Calculations on the product complex of the gas-phase ligand exchange WOF4 + AlI3 → WOF3I + AlFI2 (singlet) with ωB97X-D3(BJ) (ωB97X-V for some structures) yield a relative entropy at 298 K and 1 bar (vs. separated reactants) of -173.8 J/(mol K).
With r²SCAN+rVV10, we obtain for Ni substituting for Al at the coincidence interface of Al3Sc(111) with two sheets of graphene (one solute atom per 0.87 nm², matched at 3:16 surface cells, rotated by 30°, graphene strained by 1.8% and 1.8%) (remark: the same calculation in r2SCAN missed its lab check; an idealized interface, with no sites tried inside the graphene) a change in ideal work of separation per segregant atom, Rice-Wang thermodynamic model, segregant on the Al3Sc fracture surface (negative if embrittling) of 0.04 eV and a segregation-induced change in W_sep per unit area (solute staying on the Al3Sc fracture surface) of 0.01 J/m^2.
Calculations on a vacancy on the O sublattice in ceria (CeO2) (N↑ − N↓ equivalent to 0 μB at q = +2 and 1 μB at q = +1) with r2SCAN (remark: depends on the cell's size; such values missed their lab check) yield an energy released on relaxing charge state +2 from the equilibrium geometry of charge state +1 to its own of 0.20 eV, a dimensionless Huang–Rhys coupling constant S for the defect relaxing in charge state +2 from its charge +1 geometry of 3.0, a ħω_eff, charge state q = +2, along the +2/+1 configuration coordinate of 54 meV, an energy released on relaxing charge state +1 from the equilibrium geometry of charge state +2 to its own of 0.20 eV, a dimensionless Huang–Rhys coupling constant S for the defect relaxing in charge state +1 from its charge +2 geometry of 2.9 and a ħω_eff, charge state q = +1, along the +2/+1 configuration coordinate of 47 meV.
With DD-PBE0 on HSE06 geometries, we obtain for Be on Si's site next to Be on Si's site in 4H-SiC (P63mc) (4H polytype, charge -1, spin 1/2, on the hexagonal site of Si and the hexagonal site of Si, about C1 symmetry, nucleus: C with 1 Be at 1.80 Å and 3 Si at 1.84 to 1.86 Å, 3.21 Å from the atom with the most spin) a ¹³C Fermi contact term a of 13.0 MHz, a dipolar ¹³C hyperfine coupling constant T (A∥ = a_iso + 2T) of 7.02 MHz and a Voronoi spin population of the atom of 0.066 electrons.